{"formula": "AgAuGa2Se4", "sg": "P2/m", "xc": "r2SCAN", "average distance from Au to its 2 nearest neighbors [Å]": 2.424, "average distance from Ag to its 2 nearest neighbors [Å]": 2.495}
{"formula": "AgAuAs2O4", "sg": "Pm", "xc": "PBEsol", "average distance from Au to its 2 nearest neighbors [Å]": 2.051, "average distance from Ag to its 2 nearest neighbors [Å]": 2.123}